First-principles data

At the r²SCAN level, Y3Au3Al8 (C2/m) shows a mean imaginary part of the interband dielectric function from 800 to 2500 nm of 41. According to HSE06, Cs2K3IrO6 (C2/m) has a max. abs. magnetic moment per Ir atom (within atomic spheres) of 0.79 μB and a max. abs. magnetic moment per O atom (within atomic spheres) of 0.23 μB. According to r2SCAN+rVV10, La7ZnCl12 (R-3) has a Bader partial charge averaged over La sites of 1.60 e, a Bader partial charge averaged over Zn sites of -1.88 e and a Bader partial charge averaged over Cl sites of -0.78 e. At the r²SCAN level, Ba2PN3 (P-1) shows an electron occupation of the 5p subshell per barium atom of 5.9, a normalized first moment of the occupied Ba 5p projected density of states about the VBM of -12.28 eV, an electron occupation of the 3p subshell per phosphorus atom of 1.3, a normalized first moment of the occupied P 3p projected density of states about the VBM of -4.87 eV, an electron occupation of the 2p subshell per nitrogen atom of 4.5 and a normalized first moment of the occupied N 2p projected density of states about the VBM of -2.27 eV. At the r²SCAN level, the 119Sn Mössbauer spectrum of SrAu6Sn2 (P4/mmm) shows a Sn isomer shift δ (vs. CaSnO3 or SnO2) of 1.75 mm/s, a Mössbauer quadrupole splitting of tin of -0.53 mm/s, an electric field gradient Vzz at Sn of 6.43 ×10²¹ V/m² and an EFG asymmetry parameter η at the Sn site of 0.00. According to r2SCAN+rVV10, C6H13Cl3CoN2 (P21) has a theoretical minimum direct energy gap of 2.17 eV. At the r2SCAN+rVV10 level, Tl4SF2 (Cmcm) shows an average Bader volume of Tl of 28.1 Å3, an average Bader volume of S of 28.6 Å3 and an average Bader volume of F of 14.3 Å3. At the r²SCAN level, Mn4SnS8 (R-3m) shows an electric field gradient Vzz at Sn of -4.39 ×10²¹ V/m² and an EFG asymmetry parameter η at the Sn site of 0.00. According to r²SCAN, Ra3Ir2H12 (P-3m1) has an average Bader volume of Ra of 31.2 Å3, an average Bader volume of Ir of 20.5 Å3 and an average Bader volume of H of 9.5 Å3. At the r²SCAN level, Sc2PdAg (P4/mmm) shows a density of states at the Fermi energy of 0.71 per eV per atom. According to r²SCAN, La2Au17 (R-3m) has a ρλ figure of merit along the worst transport axis of 21.7 ×10⁻¹⁶ Ω m². According to r²SCAN, Zn4Ga2Al3 (P3m1) has an ωp of 9.52 eV, an RMS Fermi velocity of 12.5 ×10⁵ m/s, an interconnect figure of merit ρλ of 7.27 ×10⁻¹⁶ Ω m², a smallest principal plasma frequency of 9.40 eV, a largest principal plasma frequency of 9.76 eV and a ρλ product along the best axis of 7.18 ×10⁻¹⁶ Ω m². According to r2SCAN+rVV10, Cs2KTl3Cl6 (C2/m) has a cell volume per atom of 34 Å^3/atom. At the r²SCAN level, HfTa4Nb5 (P4/mmm) shows a ΔHf of 0.0 eV per atom. According to r²SCAN, Heusler CuAuZn2 has a stiffness matrix element C11 of 136 GPa, a stiffness matrix element C12 of 137 GPa and a stiffness matrix element C44 of 64.7 GPa. According to r2SCAN shifted to the HSE06 gap, BeGaAlSe4 (I-4) has a threshold energy for direct absorption of 1 per micrometer of 3.38 eV, a theoretical absorption edge offset above Eg of 0.18 eV, a threshold energy for direct absorption of 10 per micrometer of 3.75 eV, an optical absorption coefficient for vertical transitions at a wavelength of 589 nm of 0.00 per μm and an ideal PCE at 0.5 μm absorber thickness (direct transitions only) of 1.7 %. At the HSE06 level, Ra2NpAmO6 (Fm-3m) shows a theoretical minimum direct energy gap of 2.59 eV. According to r2SCAN+rVV10, Sr4LaSe5 (I4/mmm) has an average Bader volume of Sr of 19.3 Å3, an average Bader volume of La of 24.3 Å3 and an average Bader volume of Se of 39.2 Å3. According to r2SCAN+rVV10, C22H38Cl2O8P2Pt (P-1) has a cell volume per atom of 9 Å^3/atom. At the r2SCAN+U level, Ca2Cr(PO4)2·2H2O (P-1) shows an average electron effective mass of 23.00 m0. At the r²SCAN level, La3Ru3Ga (Cmcm) shows an electron occupation of the 4s subshell per gallium atom of 1.1, a DOS-weighted average of E − EF over occupied Ga 4s states of -6.84 eV, an electron occupation of the 4p subshell per gallium atom of 2.0 and a DOS-weighted average of E − EF over occupied Ga 4p states of -2.60 eV. At the r²SCAN level, SrSn2 (P63mc) shows an absorption cross section per unit volume of a small sphere in water from 400 to 700 nm of 7.5 μm²/μm³ and an absorption cross section per unit volume of a small sphere in water from 700 to 1350 nm of 1.8 μm²/μm³. According to HSE06, MnCr2S4 (C2/m) has a theoretical band gap Eg of 1.9 eV. At the r²SCAN level, BaAu10In2 (Fmmm) shows a ρλ figure of merit along the worst transport axis of 28.2 ×10⁻¹⁶ Ω m².